Simulation summary

ordered Sn0.25Si0.75 [No. 115]; HSE06 hybrid DFT; calculated minimum direct band gap 1.064 eV